DFT results

We ran DFT (r2SCAN) on Hf$_3$Ga$_4$ (space group Cmcm) and found that its absorption of a small sphere in water (400 to 700 nm) is 13 μm²/μm³ and its absorption of a small sphere in water (700 to 1350 nm) is 6.1 μm²/μm³.

When SrMn$_2$Si$_2$ (space group I4/mmm) is calculated with DFT (r2SCAN), the absorption of a small sphere in water (400 to 700 nm) is 14 μm²/μm³ and the absorption of a small sphere in water (700 to 1350 nm) is 3.4 μm²/μm³.

When ordered In$_{0.4}$Ga$_{0.4}$Al$_{0.2}$ (space group P4/mbm) is calculated with DFT (r2SCAN), the absorption of a small sphere in water (400 to 700 nm) is 3.9 μm²/μm³ and the absorption of a small sphere in water (700 to 1350 nm) is 0.97 μm²/μm³.

When CaNiGe (space group I4$_1$md) is calculated with DFT (r2SCAN), the absorption of a small sphere in water (400 to 700 nm) is 23 μm²/μm³ and the absorption of a small sphere in water (700 to 1350 nm) is 7.3 μm²/μm³.

When Sr$_4$ZnTi$_3$O$_{12}$ (space group Im$\bar{3}$m) is calculated with DFT (r2SCAN), the absorption of a small sphere in water (400 to 700 nm) is 1.5 μm²/μm³ and the absorption of a small sphere in water (700 to 1350 nm) is 23 μm²/μm³.

We ran r2SCAN+rVV10 on SrGe$_2$As$_2$ (space group R$\bar{3}$m) and found that its absorption of a small sphere in water (400 to 700 nm) is 5.7 μm²/μm³ and its absorption of a small sphere in water (700 to 1350 nm) is 2.0 μm²/μm³.

We ran DFT (r2SCAN) on SrYMgIn (space group F$\bar{4}$3m) and found that its absorption of a small sphere in water (400 to 700 nm) is 20 μm²/μm³ and its absorption of a small sphere in water (700 to 1350 nm) is 6.2 μm²/μm³.

When Sr$_5$Au$_4$Sn (space group P4/mmm) is calculated with DFT (r2SCAN), the absorption of a small sphere in water (400 to 700 nm) is 37 μm²/μm³ and the absorption of a small sphere in water (700 to 1350 nm) is 6.9 μm²/μm³.

When Pd$_9$Si$_2$Sb (space group P4/mmm) is calculated with DFT (r2SCAN), the absorption of a small sphere in water (400 to 700 nm) is 11 μm²/μm³ and the absorption of a small sphere in water (700 to 1350 nm) is 2.5 μm²/μm³.

When SrIrIn2Ga2 (space group Pmma) is calculated with DFT (r2SCAN), the absorption of a small sphere in water (400 to 700 nm) is 12 μm²/μm³ and the absorption of a small sphere in water (700 to 1350 nm) is 3.9 μm²/μm³.

We ran DFT (r2SCAN) on Hf$_4$Ru$_3$Rh (space group I4/mmm) and found that its absorption of a small sphere in water (400 to 700 nm) is 12 μm²/μm³ and its absorption of a small sphere in water (700 to 1350 nm) is 6.5 μm²/μm³.

We ran DFT (r2SCAN) on Sc$_3$InSn$_2$ (space group C2/c) and found that its absorption of a small sphere in water (400 to 700 nm) is 14 μm²/μm³ and its absorption of a small sphere in water (700 to 1350 nm) is 4.8 μm²/μm³.

We ran r2SCAN+rVV10 on PuICl (space group P3m1) and found that its absorption of a small sphere in water (400 to 700 nm) is 8.1 μm²/μm³ and its absorption of a small sphere in water (700 to 1350 nm) is 15 μm²/μm³.

We ran DFT (r2SCAN) on Mg$_3$IrAg$_2$ (space group Cmmm) and found that its absorption of a small sphere in water (400 to 700 nm) is 22 μm²/μm³ and its absorption of a small sphere in water (700 to 1350 nm) is 3.2 μm²/μm³.

When Au$_5$Si$_2$Bi$_2$ (space group P$\bar{1}$) is calculated with DFT (r2SCAN), the absorption of a small sphere in water (400 to 700 nm) is 14 μm²/μm³ and the absorption of a small sphere in water (700 to 1350 nm) is 3.7 μm²/μm³.

We ran DFT (r2SCAN) on Co$_2$NiGe (space group I4/mmm) and found that its absorption of a small sphere in water (400 to 700 nm) is 16 μm²/μm³ and its absorption of a small sphere in water (700 to 1350 nm) is 5.5 μm²/μm³.